Computed values

We ran r2SCAN+SOC on a neutral Hf vacancy (site 1 of 2) in ordered Hf₁.₅Zr₀.₅NbN₃ [P6̄m2] (48-atom cell) and found that its electronic density of states near the Fermi level (within about 0.4 eV) is 0.268 states/eV per atom.

When substitutional Hf on the Zr site (14-fold site) in Zr₆TiBi₂ [P6̄2m] (16.7% Hf) is calculated with r2SCAN+SOC, the electronic density of states near the Fermi level (within about 0.4 eV) is 0.716 states/eV per atom.